Compound	Case	Theory	Remark	Result
a shorted capacitor of tetragonal (P4mm) KNbO3 (001) between Ir-ended IrAl(001) electrodes	17 cation planes thick, ending in KO, CsCl-type IrAl strained to fit the film, abrupt single-domain model, planes counted from the interface that the polarization points away from	r2SCAN+rVV10	not checked against measurements; the electrode is strained by up to 6.1%	out-of-plane component of the cation–anion relative polar displacement for cation layer 7 0.07 angstrom; out-of-plane component of the cation–anion relative polar displacement for cation layer 8 0.11 angstrom; out-of-plane component of the cation–anion relative polar displacement for cation layer 9 0.07 angstrom; out-of-plane component of the cation–anion relative polar displacement for cation layer 10 0.11 angstrom; out-of-plane component of the cation–anion relative polar displacement for cation layer 11 0.07 angstrom; out-of-plane component of the cation–anion relative polar displacement for cation layer 12 0.11 angstrom
MFM capacitor at 0 V (ferroelectric: tetragonal P4mm PbTiO<sub>3</sub> (001), both electrodes: Pt (001))	16 cation planes thick, ending in TiO2 below and PbO above, fcc Pt strained to fit the film, abrupt single-domain model, polarized toward the top interface, planes counted from the interface that the polarization points away from	r2SCAN+rVV10	not checked against measurements	out-of-plane component of the cation–anion relative polar displacement for cation layer 7 0.35 angstrom; out-of-plane component of the cation–anion relative polar displacement for cation layer 8 0.48 angstrom; out-of-plane component of the cation–anion relative polar displacement for cation layer 9 0.35 angstrom; out-of-plane component of the cation–anion relative polar displacement for cation layer 10 0.48 angstrom; out-of-plane component of the cation–anion relative polar displacement for cation layer 11 0.35 angstrom; out-of-plane component of the cation–anion relative polar displacement for cation layer 12 0.48 angstrom
wurtzite Al<sub>0.67</sub>Sc<sub>0.33</sub>N(0001) film sandwiched between Si-terminated NiSi<sub>2</sub>(111) electrodes under short-circuit conditions	8 cation planes thick, ordered alloy with zigzag chains of the rarer cation, fluorite-type NiSi2 strained to fit the film, abrupt single-domain model, polarized from bottom to top, with one N moved from the film's outermost layer into the electrode at the top interface, one per 83 Å², neutral cell, planes counted from the interface that the polarization points away from	r2SCAN+rVV10	not checked against measurements	out-of-plane component of the cation–anion relative polar displacement for cation layer 7 0.48 angstrom; out-of-plane component of the cation–anion relative polar displacement for cation layer 8 0.64 angstrom
Pt(111)/w-Al<sub>0.67</sub>Sc<sub>0.33</sub>N(0001)/Pt(111) capacitor in short circuit	8 cation planes thick, ordered alloy with zigzag chains of the rarer cation, fcc Pt strained to fit the film, abrupt single-domain model, with 2/3 N added for each outermost cation at its top interface, polarized away from the top interface, planes counted from the interface that the polarization points away from	r2SCAN+rVV10	not checked against measurements; an electrode reconstructed	out-of-plane component of the cation–anion relative polar displacement for cation layer 7 0.50 angstrom; out-of-plane component of the cation–anion relative polar displacement for cation layer 8 0.55 angstrom
short-circuited W(110)/Hf<sub>0.5</sub>Zr<sub>0.5</sub>O<sub>2</sub>(001)/W(110) capacitor with a polar Pca2_1 film	8 cation planes thick, ordered alloy, bcc W strained to fit the film, abrupt single-domain model, polarization counted from cubic fluorite, with 1/2 O added for each outermost cation at its top interface, polarized away from the top interface, planes counted from the interface that the polarization points away from	r2SCAN+rVV10	not checked against measurements	out-of-plane component of the cation–anion relative polar displacement for cation layer 7 0.31 angstrom
short-circuited Mo(110)/Hf<sub>0.5</sub>Zr<sub>0.5</sub>O<sub>2</sub>(001)/Mo(110) capacitor with a polar Pca2_1 film	8 cation planes thick, ordered alloy, bcc Mo strained to fit the film, abrupt single-domain model, polarization counted from cubic fluorite, with 1/2 O added and 1/2 H added for each outermost cation at its top interface, polarized away from the top interface, planes counted from the interface that the polarization points away from	r2SCAN+rVV10	not checked against measurements	out-of-plane component of the cation–anion relative polar displacement for cation layer 7 0.28 angstrom
wurtzite GaN(0001) film sandwiched between O-terminated RuO<sub>2</sub>(101) electrodes under short-circuit conditions	8 cation planes thick, rutile RuO2 strained to fit the film, single domain, planes counted from the interface that the polarization points away from	r2SCAN+rVV10	not checked against measurements; the electrode is strained by up to 5.2%; an electrode reconstructed; an interface reacted	out-of-plane component of the cation–anion relative polar displacement for cation layer 7 0.63 angstrom; out-of-plane component of the cation–anion relative polar displacement for cation layer 8 0.62 angstrom
short-circuited thin-film capacitor of (001)-oriented P4mm BaTiO<sub>3</sub> contacted by the SrO planes of two SrRuO<sub>3</sub>(001) electrodes	17 cation planes thick, ending in TiO2, at -3% biaxial strain, cubic perovskite SrRuO3 strained to fit the film, abrupt single-domain model, planes counted from the interface that the polarization points away from	r2SCAN+rVV10	not checked against measurements	out-of-plane component of the cation–anion relative polar displacement for cation layer 7 0.19 angstrom; out-of-plane component of the cation–anion relative polar displacement for cation layer 8 0.17 angstrom; out-of-plane component of the cation–anion relative polar displacement for cation layer 9 0.19 angstrom; out-of-plane component of the cation–anion relative polar displacement for cation layer 10 0.17 angstrom; out-of-plane component of the cation–anion relative polar displacement for cation layer 11 0.19 angstrom; out-of-plane component of the cation–anion relative polar displacement for cation layer 12 0.17 angstrom